DFT results

Within PBE, a S dopant on a P site (S_P) in CuPt-ordered GaP0.5As0.5 (25% S-doped) is found to have an a of 4.015 Å, a unit-cell edge length c of 19.57 Å, an average bond length at the dopant site (4 nearest neighbors) of 2.507 Å and a volume change per atom of 2.319 %. A (11-20) slab of ordered In0.5Ga0.5P in P3m1 (4.0 Å thick) was studied in PBEsol+D3 (remark: doubtful: it includes the strain energy of another functional's geometry), where its surface formation energy equals 0.71 J m-2. Within revPBE, a (100) slab of PbGeSSe in Pmn21 (8.0 Å thick) is found to have a conduction band minimum below the vacuum level of 3.52 eV. Within PBEsol, a (100) slab of LaSi2TaO8 in I-4m2 (10.3 Å thick) is found to have a surface formation energy of 0.50 J m-2. An atomically thin sheet of ordered GaTe0.5Se0.5 was studied in HSE03 (remark: doubtful), where its ionization potential (IP) equals 5.97 eV. An O dopant on a N site (O_N) in TaNbN (tantalum niobium nitride) in P4/nmm (1/8 substitution) was studied in MACE-MPA-0 (machine-learned potential), where its substitution energy E_sub equals -1.01 eV. ordered Ge0.5Si0.5O2 in Cc was studied in PBE, where its closest atom–atom distance equals 1.624 Å. The (100) surface of GaAlN2 in Pmn21 (9.5 Å film) was studied in PBE, where its surface formation energy equals 1.93 J m-2.